## trigonal NbSSe (space group P3m1), Cuᵢ× defect, relative to the pure elements, supercell of 36 atoms
DFT (r2SCAN) results
remark: doubtful: it includes the strain energy of another functional's geometry
formation energy: -0.4 eV

## ZrN (space group P63/mmc), neutral C interstitial, 36-atom cell, N-rich
DFT (PBEsol) results
formation energy: 4.7 eV

## orthorhombic In₂Sc₃YN₆ (space group Pmm2), Sc_In× defect (site 2 of 2), relative to the pure elements, supercell of 24 atoms
DFT (PBE) results
remark: doubtful: it includes the strain energy of another functional's geometry
formation energy: -4.9 eV

## triclinic Al₃Ga₃As₅Sb (space group P1), Sb_Al× defect (site 2 of 3), relative to the pure elements, supercell of 24 atoms
DFT (PBE) results
remark: doubtful
formation energy: 2.1 eV

## rhombohedral TaLi₂SbO₆ (space group R3), Liᵢ× defect, relative to the pure elements, supercell of 40 atoms
DFT (r2SCAN) results
remark: doubtful: it includes the strain energy of another functional's geometry
formation energy: -0.3 eV

## cubic ordered In₀.₇₅Ga₀.₂₅As (space group P4̄3m), V_In× defect, relative to the pure elements, supercell of 32 atoms
PBE+D3 results
remark: doubtful: it includes the strain energy of another functional's geometry
formation energy: 3.5 eV

## tetragonal ruthenium dioxide (RuO₂) (space group P4₂/mnm), Oᵢ× defect, 24-atom supercell, Ru-rich conditions
MACE-MPA-0 (machine-learned potential) results
formation energy: 4.1 eV

## Sr2TiSnO6 (space group C2/m), neutral Sr vacancy, 30-atom cell, from the pure elements
DFT (PBE) results
formation energy: 8.6 eV